[vdW-DF3-opt2] MoIrGe (space group F-43m): density of states within about 0.2 eV of the Fermi energy = 0.801 states/eV per atom, mean carrier speed at the Fermi energy = 3.477 10⁵ m/s